hydroxylated α-cristobalite SiO₂(101) with 4.9 single silanols per nm², etch step (*NH)2(*O)SiF + HF(g) + HF(g) → (*NH)(*O)SiF2···*NH2 + HF(g) (HF adding across the Si-N back bond, with a second HF as the proton's relay; NH in place of two of the site's O neighbours), 1.63 nm² cell; rev-vdW-DF2//r2SCAN+rVV10 (remark: not checked against measurements); co-adsorption energy of both molecules before reaction (negative if bound): -1.03 eV; reaction energy (from the separated reactants to the separated products): -0.30 eV; reaction energy (from the separated reactants to the separated products, at the best site found): -0.41 eV; reaction energy (from the separated reactants to the adsorbed products, before desorption): -0.92 eV